Simulation summary

[harmonic transition-state theory on RPBE//rev-vdW-DF2] reaction Mo(CH2CHCH2)Cp(CO)2* → MoCp(CO)2* + CH2CHCH2* on Mo(110) precovered with 1.7 (Cp) per nm², surface cell area 1.75 nm² (remark: an adsorbed state may be short-lived; no saddle, as the path falls straight to the products; may be too fast, as any rise to the separated fragments isn't counted): log10 of the forward rate coefficient in s⁻¹ at 200 °C = 12.1, log10 of the forward rate coefficient in s⁻¹ at 300 °C = 12.3, log10 of the forward rate coefficient in s⁻¹ at 400 °C = 12.4
[PBE0-D3(BJ)//ωB97X-D3(BJ)] the gas-phase dissociative electron attachment e⁻ + Sn(SiMe3)Cl3 → SnCl3 + SiMe3⁻ (remark: not checked against measurements): thermodynamic threshold (T = 0 K) = 2.33 eV
[r2SCAN+rVV10//rev-vdW-DF2] TiCl4 on Si-terminated C54 TiSi2(111) with 10.3 preadsorbed Cl atoms per nm², surface cell area 1.36 nm² (remark: may include a further rebuilding of the surface; a rough estimate, and no saddle; the path's top lies elsewhere): adlayer penetration energy, referenced to the gas-phase molecule = 0.85 eV
[scalar-relativistic ωB97M-V] an isolated pair of neutral Sb and La atoms, lowest electronic state found, classical scattering by the repulsive part of the potential, by centre-of-mass energy (remark: not checked against measurements): momentum transfer cross-section σ_mt at a collision energy of 100 eV = 6.26 Å², momentum transfer cross-section σ_mt at a collision energy of 300 eV = 3.87 Å², momentum transfer cross-section σ_mt at a collision energy of 1000 eV = 2.14 Å², momentum transfer cross-section σ_mt at a collision energy of 3000 eV = 1.14 Å²
[HSE06] monoclinic gallium oxide, substitutional Cl on the O site (ClO), global-minimum configuration found for each charge state (remark: not checked against measurements): charge-state +1 relaxation volume, Fermi level pinned to the valence band edge = 9.7 Å3, relaxation volume for q = +1, E_F at the CBM = 17.1 Å3, sensitivity of the defect formation energy to biaxial tensile strain in the (001) plane, charge state +1, electron chemical potential at the VBM = -104 meV/%, dE_f/dε (uniaxial stress ∥ [100], tensile ε > 0, q = +1, E_F = E_VBM) = -6 meV/%
[PBEsol on r2SCAN+rVV10 geometries] zinc- and fluorine-doped TiO2 anatase (1 Zn in place of titanium and 2 F in place of oxygen in 8 formula units), lowest-energy configuration in the search, zero-stress geometry, symmetry P-42m, a ≤ b along the parent anatase axes (remark: not checked against measurements): a-axis Born effective charge averaged over the O atoms = -2.88 e, mean O BEC along b = -2.88 e, mean Born effective charge Z*_cc of O = -2.87 e, a-axis Born effective charge averaged over the F atoms = -2.08 e, mean F BEC along b = -2.08 e, mean Born effective charge Z*_cc of F = -1.11 e
[B2GP-PLYP-D3(BJ)//ωB97X-D3(BJ)] the gas-phase dissociative electron attachment e⁻ + (CH2SiH2)3 → C3H11Si3 (SMILES [CH]1[SiH2]C[SiH2]C[SiH2]1) + H⁻, parent molecule: 1,3,5-trisilacyclohexane (remark: not checked against measurements): thermodynamic threshold (T = 0 K) = 3.61 eV
[RPBE on rescaled rev-vdW-DF2 geometries] one Cu atom filling a single Ta vacancy 1.2 Å beneath the Si-terminated (10-12) facet of TaSi2 (remark: the same calculation in rev-vdW-DF2 missed its lab check on pure metals): reaction energy ΔE for host + Cu(s) → Cu-substituted host + Ta(s) = 1.67 eV, segregation energy relative to the equivalent site 4.2 Å below the surface (negative if this site is favored) = -1.58 eV
[r2SCAN] substitutional Ru on Al sites at the RuAl(110)/TaN(0001) interface (WC-type TaN, Ta-terminated), substituting on the most compressed Al site, one antisite atom per 1.51 nm², matched at 6:10 surface cells, rotated by 24.7°, TaN strained by 1.6% and -0.5% (remark: not checked against measurements; an idealized interface, with no sites tried inside the TaN): E_seg relative to a substitutional site in bulk RuAl (negative if bound) = 0.10 eV
[r2SCAN+rVV10] one Sr adatom on free-standing graphene containing a V3 triple vacancy, as adsorbed, periodic sheet model with 69 atoms: work function on the adatom side of the sheet = 3.06 eV
[ωB97X-D3(BJ)] gaseous NbFCl2⁺, doublet, cation of: dichlorofluoroniobium: R_Nb–F = 1.801 Å, distance between the central Nb atom and a coordinating Cl atom = 2.188 Å, angle Cl-Nb-Cl = 115 deg, ∠Cl–Nb–F = 120 deg
[HSE06 on r2SCAN geometries] InGaZnO4 (amorphous, low density, 5.24 g/cm³), O atom (bonded to 1 In and 2 Ga; 3.87 Å from the defect) at interstitial H (charge -1; as a hydroxyl; nearest metals Zn at 2.5 Å, In at 2.7 Å, In at 2.7 Å, Zn at 3.1 Å and In at 3.3 Å) (remark: such values missed their lab check; a learned potential made the glass; it may ionize in a larger cell; metals trap two of the electrons, and in HSE06 such forms are almost never as stable as charge +1; includes a lasting rearrangement of the glass): ¹⁷O C_Q = 5.06 MHz
[r2SCAN with spin–orbit coupling] C14 Laves phase KAu2 [P63/mmc], r2SCAN structure: average carrier speed at the Fermi level = 9.19 ×10⁵ m/s
[PBE0-D3(BJ)//ωB97X-D3(BJ)] dissociative electron ionisation of isolated Mo(CO)(NO) (products: Mo(CO), NO⁺, 2 e⁻) (remark: not checked against measurements; a ground state's spin is unsure): thermodynamic threshold (T = 0 K) = 12.46 eV
[r2SCAN on r2SCAN+rVV10 geometries] fluorinated wurtzite ZnO(10-10), with 11.9 F per nm² (remark: the surface is metastable, as it has a lower form): out-of-plane electronic dielectric constant at the center of a thin slab = 4.3
[RPBE//r2SCAN+rVV10] Si0.5Ge0.5(100)(2×1) with one Cl per dimer atom, etch step (*Ge)(*Si)SiCl2 → the surface without it + SiCl2(g) (SiCl2 leaving; once the site has reacted with 1 Cl2), 1.22 nm² surface cell (remark: not checked against measurements; includes the strain of a crowded layer; one random arrangement of the alloy): reaction energy to the adsorbed products, before desorption = 0.29 eV